Computed values

alpha-CuInSe2
functional: PET-OMat-S+D3(BJ) (machine-learned potential)
formation enthalpy: -0.38 eV per atom
observed: formation enthalpy -200 kJ/mol